First-principles data

C9H8ClNO3 in P-1 by r²SCAN+rVV10 → electron DOS mass m_de 5.9 m₀, effective conduction band density of states (300 K) 3.6e+20 cm⁻³, energy separation to the next conduction band 0.11 eV, hole eff. mass 6.7 m₀, density-of-states mass m_d* for holes 6.2 m₀, effective density of states for holes at T = 300 K 3.8e+20 cm⁻³
Ba2EuBiO6 in P-1 by r2SCAN → electron DOS mass m_de 4.3 m₀, effective conduction band density of states (300 K) 2.2e+20 cm⁻³, gap to the next-higher conduction band in the same spin channel 1.48 eV, hole eff. mass 4.1 m₀, density-of-states mass m_d* for holes 4.8 m₀, effective density of states for holes at T = 300 K 2.6e+20 cm⁻³
TcHgAg2F8 in P2/m by r2SCAN → electron DOS mass m_de 0.71 m₀, effective conduction band density of states (300 K) 1.5e+19 cm⁻³, gap to the next-higher conduction band in the same spin channel 0.85 eV, hole eff. mass 6.8 m₀, density-of-states mass m_d* for holes 8.4 m₀, effective density of states for holes at T = 300 K 6.1e+20 cm⁻³
Tl2NiCrF6 in I4/mmm by r²SCAN+U → electron DOS mass m_de 0.66 m₀, effective conduction band density of states (300 K) 1.3e+19 cm⁻³, gap to the next-higher conduction band in the same spin channel 0.45 eV, hole eff. mass 2.6 m₀, density-of-states mass m_d* for holes 6.4 m₀, effective density of states for holes at T = 300 K 4.1e+20 cm⁻³
LiNpF6 in Fm-3m by r2SCAN → electron DOS mass m_de 40 m₀, effective conduction band density of states (300 K) 6.4e+21 cm⁻³, gap to the next-higher conduction band in the same spin channel 0.00 eV, ΔE from CBM to opposite-spin CBM 0.48 eV, hole eff. mass 39 m₀, density-of-states mass m_d* for holes 11 m₀
Sn2K2Si2O7 in P-3m1 by r2SCAN → electron DOS mass m_de 0.95 m₀, effective conduction band density of states (300 K) 2.3e+19 cm⁻³, energy separation to the next conduction band 2.59 eV, hole eff. mass 1.9 m₀, density-of-states mass m_d* for holes 2.0 m₀, effective density of states for holes at T = 300 K 7e+19 cm⁻³
V2Si4O11 in P-1 by r²SCAN+U → electron DOS mass m_de 28 m₀, effective conduction band density of states (300 K) 3.6e+21 cm⁻³, gap to the next-higher conduction band in the same spin channel 0.03 eV, density-of-states mass m_d* for holes 26 m₀, effective density of states for holes at T = 300 K 3.3e+21 cm⁻³, ΔE to next VB (same spin) 0.06 eV
Np3CoTl2O12 in C2/m by r2SCAN → electron DOS mass m_de 35 m₀, effective conduction band density of states (300 K) 5.2e+21 cm⁻³, gap to the next-higher conduction band in the same spin channel 0.00 eV, hole eff. mass 12 m₀, density-of-states mass m_d* for holes 6.1 m₀, effective density of states for holes at T = 300 K 3.8e+20 cm⁻³
Sr6YRh(BO3)6 in R-3 by r2SCAN → electron DOS mass m_de 11 m₀, effective conduction band density of states (300 K) 9.7e+20 cm⁻³, energy separation to the next conduction band 0.00 eV, hole eff. mass 20 m₀, density-of-states mass m_d* for holes 19 m₀, effective density of states for holes at T = 300 K 2.1e+21 cm⁻³
CaBi2Te4 in R-3m by r²SCAN+rVV10 → electron DOS mass m_de 0.26 m₀, effective conduction band density of states (300 K) 3.3e+18 cm⁻³, energy separation to the next conduction band 0.27 eV, hole eff. mass 0.58 m₀, density-of-states mass m_d* for holes 0.60 m₀, effective density of states for holes at T = 300 K 1.2e+19 cm⁻³
UGaSr2O6 in P21/c by r²SCAN+U → electron DOS mass m_de 3.3 m₀, effective conduction band density of states (300 K) 1.5e+20 cm⁻³, gap to the next-higher conduction band in the same spin channel 0.08 eV, density-of-states mass m_d* for holes 39 m₀, effective density of states for holes at T = 300 K 6.1e+21 cm⁻³, ΔE to next VB (same spin) 1.07 eV
In2KCs3Br6 in C2/m by r²SCAN+rVV10 → electron DOS mass m_de 1.6 m₀, effective conduction band density of states (300 K) 4.9e+19 cm⁻³, energy separation to the next conduction band 0.06 eV, hole eff. mass 3.3 m₀, density-of-states mass m_d* for holes 4.7 m₀, effective density of states for holes at T = 300 K 2.6e+20 cm⁻³